monoclinic Mn-Fe-Pt-Ni compound MnFe2PtNi2 (Pm), point defect Li_Ni (next to 6 Fe, 2 Mn, 3 Ni and 1 Pt), 8.33% Li substitution by HSE06 hybrid DFT => density of states within about 0.4 eV of the Fermi level 0.321 states/eV per atom, spin polarisation near the Fermi level -35.76 %, net spin moment of the cell 70.5 μB, largest spin moment on one atom 3.973 μB
cubic sodium calcium chromium hydride NaCaCrH6 (F-43m), neutral point defect v_Ca, 36-atom supercell by DFT (PBEsol) => mean outward shift of the defect site's first shell of neighbours 0.279 Å, largest shift of a host atom 0.282 Å
Ni2SnAs (Pmmn), (001) surface, 6.5 Å film by MACE-MPA-0 (machine-learned potential) => surface energy 0.81 J/m2
monoclinic Sb6S2Te7 (C2/m), (110) surface, 8.2 Å thick film by PET-MAD-S 1.6+D3(BJ) (machine-learned potential) => surface energy 0.35 J/m2